Q: What does rSCAN give for MgCd2Y3PtCu2 [Amm2] (remark: doubtful: it includes the strain energy of another functional's geometry)?
A: The formation energy from the elements is -0.50 eV per atom.

Q: What does DFT (LDA) give for the (010) surface of Rb2Cu2ZrS4 [C2/m] (7.6 Å film) (remark: doubtful: it includes the strain energy of another functional's geometry)?
A: The specific surface energy is 0.62 J m⁻².

Q: What does rMS-RPBEl give for neutral antisite Ag on the Li sublattice (Ag_{Li}) in LiAgBi2Se4 [P2/m] (32-atom simulation cell, with respect to the elemental phases) (remark: doubtful: it includes the strain energy of another functional's geometry)?
A: The E_form is 2.01 eV.

Q: What does DFT-r2SCAN give for Ir substituting for Sn in LiNbO3-type ZnSnO3 [R3c] (1 in 8)?
A: The substitution energy E_sub is 3.82 eV.

Task: estimate the r2SCAN+rVV10 result for a substitutional In impurity at the Zn site (In_{Zn}) in ordered Mg0.5Zn0.5Sc2O4 [R3m] (1-in-4 replacement).
Answer: cell spin magnetic moment 1 μ_B and largest local spin magnetic moment μ_spin 0.164 μ_B

Task: estimate the AM05 result for HCuTlSO5 [P21/m].
Answer: largest local spin magnetic moment μ_spin 0.590 μ_B

Task: estimate the DFT-HSE06 result for neutral antisite Cu on the U sublattice (Cu_{U}) in CsUCuSe3 [Cmcm] (cell size N_atoms = 36).
Answer: DOS near EF (about ±0.4 eV) 0.032 states/eV per atom, spin polarization near the Fermi level 82.89 %, cell spin magnetic moment 7 μ_B and largest local spin magnetic moment μ_spin 1.894 μ_B

Q: What does TASK give for a sheet of HPbOI?
A: The EA is 1.90 eV.